## amorphous Al2O3 with fluorine, reconstructed, one impact of a neutral 15 eV Ar atom, perpendicular impact on a slab at 0 K, lateral offsets of 1.32 Å from F lying 0.7 Å above the uppermost host atom and 1.45 Å from Al lying 0.5 Å below it, depth positive below that atom
r²SCAN molecular dynamics results
remark: one trajectory, not a mean; a learned potential made the glass
instantaneous penetration depth of the projectile at 1.3 fs: -3.66 Å
instantaneous penetration depth of the projectile at 8.9 fs: -3.01 Å
instantaneous penetration depth of the projectile at 16.7 fs: -2.36 Å
instantaneous penetration depth of the projectile at 24.9 fs: -1.72 Å
instantaneous penetration depth of the projectile at 34.3 fs: -1.11 Å
instantaneous penetration depth of the projectile at 44.7 fs: -0.55 Å

## (2×1)-reconstructed silicon (100) surface with one fluorine atom bonded to each dimer atom, one impact of a neutral 50 eV Ar atom, incident at 0° to the surface normal, trajectory 1.28 Å from F (height 1.5 Å above the top) and 1.26 Å from a top-level Si, 0 K slab, depth zero at the host's highest atom and increasing inward
r²SCAN molecular dynamics results
remark: one trajectory, not a mean
instantaneous penetration depth of the projectile at 27.9 fs: -0.67 Å
instantaneous penetration depth of the projectile at 33.6 fs: -0.08 Å
instantaneous penetration depth of the projectile at 34.9 fs: 0.03 Å
instantaneous penetration depth of the projectile at 70.4 fs: 1.29 Å
instantaneous penetration depth of the projectile at 159 fs: 1.49 Å
instantaneous penetration depth of the projectile at 258 fs: -0.95 Å

## clean TiN(100) surface, one impact of a neutral 25 eV Xe atom, normal impact, 0.1 Å off the highest Ti site, straight-line path 0.10 Å from an Ti 0.2 Å beneath the top and 0.10 Å from an N 2.2 Å beneath the top, slab temperature 0 K, depth zero at the host's top atom, positive beneath and negative above it
r²SCAN molecular dynamics results
remark: one trajectory, not a mean
instantaneous penetration depth of the projectile at 61.8 fs: -1.24 Å
instantaneous penetration depth of the projectile at 102.6 fs: -1.05 Å
instantaneous penetration depth of the projectile at 157.2 fs: -2.30 Å
instantaneous penetration depth of the projectile at 177 fs: -2.92 Å
instantaneous penetration depth of the projectile at 196.6 fs: -3.56 Å
instantaneous penetration depth of the projectile at 234.9 fs: -4.81 Å

## amorphous SiO2 with fluorine, reconstructed, one impact of a neutral 25 eV Kr atom, perpendicular impact, aimed 0.56 Å laterally from a F atom 1.4 Å beneath the top and 0.92 Å from a Si atom 2.3 Å beneath the top, 0 K slab, at the instant of greatest force on the projectile
r²SCAN molecular dynamics results
remark: the slab is thin for this impact; one trajectory, not a mean; a learned potential made the glass
projectile depth below the topmost host atom (negative if above): -0.01 Å

## bare a-InGaZnO4 surface, one impact of a neutral 25 eV Cl atom, normal incidence, impact parameters 0.86 Å to O (2.0 Å deep) and 1.02 Å to Zn (2.0 Å deep), slab at 0 K, depth measured from the topmost host atom, positive inward
r²SCAN molecular dynamics results
remark: one trajectory, not a mean; a learned potential made the glass
instantaneous penetration depth of the projectile at 32.7 fs: 1.32 Å
instantaneous penetration depth of the projectile at 49.4 fs: 1.34 Å
instantaneous penetration depth of the projectile at 101.9 fs: 1.31 Å
instantaneous penetration depth of the projectile at 143.1 fs: 1.59 Å
instantaneous penetration depth of the projectile at 185.1 fs: 1.43 Å
instantaneous penetration depth of the projectile at 269.7 fs: 1.59 Å

## fluorinated monoclinic HfO2(-111) with 18.3 × 10¹⁴ F atoms/cm², one impact of a neutral 50 eV Kr atom, at normal incidence onto a 0 K slab, aimed 0.1 Å from the highest Hf, flight line 0.54 Å from F (1.8 Å above the top) and 0.10 Å from Hf (at the top), depth below the top host atom, heights above it negative
r²SCAN molecular dynamics results
remark: one trajectory, not a mean
instantaneous penetration depth of the projectile at 1.2 fs: -5.05 Å
instantaneous penetration depth of the projectile at 7.3 fs: -4.40 Å
instantaneous penetration depth of the projectile at 13.4 fs: -3.75 Å
instantaneous penetration depth of the projectile at 19.8 fs: -3.11 Å
instantaneous penetration depth of the projectile at 27.6 fs: -2.47 Å
instantaneous penetration depth of the projectile at 36.5 fs: -1.88 Å

## rearranged form of amorphous Si3N4 with F and NH, one impact of a neutral 15 eV Ar atom, incident along the normal, aimed at a point 0.1 Å from the middle of the widest gap between the top atoms, on a line that passes 0.24 Å from H 1.7 Å below the top and 0.37 Å from N 2.5 Å below the top, slab at 0 K, depths below the host's highest atom, negative above it
r²SCAN molecular dynamics results
remark: one trajectory, not a mean; a learned potential made the glass
instantaneous penetration depth of the projectile at 1.3 fs: -1.24 Å
instantaneous penetration depth of the projectile at 8.8 fs: -0.60 Å
instantaneous penetration depth of the projectile at 16.3 fs: 0.03 Å
instantaneous penetration depth of the projectile at 24.3 fs: 0.65 Å
instantaneous penetration depth of the projectile at 29.4 fs: 0.96 Å
instantaneous penetration depth of the projectile at 36.6 fs: 1.28 Å

## self-standing graphene sheet, one impact of a neutral 50 eV Ar atom, target at 0 K, bombarded at normal incidence, line of incidence 1.10 and 1.11 Å from two C atoms in the top surface plane, depth zero at the highest host atom, negative on the vacuum side
r²SCAN molecular dynamics results
remark: one trajectory, not a mean
instantaneous penetration depth of the projectile at 0.8 fs: -3.22 Å
instantaneous penetration depth of the projectile at 5 fs: -2.57 Å
instantaneous penetration depth of the projectile at 9.2 fs: -1.93 Å
instantaneous penetration depth of the projectile at 13.5 fs: -1.32 Å
instantaneous penetration depth of the projectile at 16.3 fs: -0.98 Å
instantaneous penetration depth of the projectile at 19.4 fs: -0.67 Å

## single WSe2 sheet, one impact of a neutral 25 eV Kr atom, 0° incidence (along the surface normal), flight line 0.51 Å from Se at the top and 1.48 Å from W 1.7 Å beneath the top, slab temperature 0 K, depth = distance below the highest host atom, negative if above
r²SCAN molecular dynamics results
remark: one trajectory, not a mean
instantaneous penetration depth of the projectile at 73.6 fs: -1.19 Å
instantaneous penetration depth of the projectile at 107 fs: -1.71 Å
instantaneous penetration depth of the projectile at 135.2 fs: -2.36 Å
instantaneous penetration depth of the projectile at 161.4 fs: -3.01 Å
instantaneous penetration depth of the projectile at 187.3 fs: -3.65 Å

## clean (100)-oriented tungsten surface, one impact of a neutral 25 eV He atom, target at 0 K, bombarded at normal incidence, line of incidence 1.81 and 1.89 Å from two W atoms in the top surface plane, depth zero at the highest host atom, negative on the vacuum side
r²SCAN molecular dynamics results
remark: one trajectory, not a mean
instantaneous penetration depth of the projectile at 0.4 fs: -3.02 Å
instantaneous penetration depth of the projectile at 2.3 fs: -2.37 Å
instantaneous penetration depth of the projectile at 4.1 fs: -1.72 Å
instantaneous penetration depth of the projectile at 6 fs: -1.07 Å
instantaneous penetration depth of the projectile at 8 fs: -0.42 Å
instantaneous penetration depth of the projectile at 10 fs: 0.22 Å

## (2×1)-O phase on Mo(110), with half a monolayer of O in threefold hollow sites, one impact of a neutral 50 eV Ar atom, incident at 30° from the normal, on a line that passes 0.18 Å from Mo at the top and 1.82 Å from O 1.1 Å above the top, slab at 0 K, depths below the host's highest atom, negative above it
r²SCAN molecular dynamics results
remark: one trajectory, not a mean
instantaneous penetration depth of the projectile at 24.7 fs: -1.14 Å
instantaneous penetration depth of the projectile at 35.4 fs: -1.54 Å
instantaneous penetration depth of the projectile at 45.3 fs: -2.19 Å
instantaneous penetration depth of the projectile at 54 fs: -2.78 Å
instantaneous penetration depth of the projectile at 62.6 fs: -3.37 Å
instantaneous penetration depth of the projectile at 71.2 fs: -3.96 Å

## clean (111)-oriented copper surface, one impact of a neutral 50 eV Ar atom, projectile launched 75° from the normal, aimed to miss one top-layer copper atom by 1.76 Å and another by 1.16 Å, 0 K substrate, depths taken from the highest host atom, negative above it
r²SCAN molecular dynamics results
remark: one trajectory, not a mean
instantaneous penetration depth of the projectile at 26 fs: -2.84 Å
instantaneous penetration depth of the projectile at 30.1 fs: -2.67 Å
instantaneous penetration depth of the projectile at 59.8 fs: -1.74 Å
instantaneous penetration depth of the projectile at 67.6 fs: -1.67 Å
instantaneous penetration depth of the projectile at 85.8 fs: -2.01 Å
instantaneous penetration depth of the projectile at 115.8 fs: -3.00 Å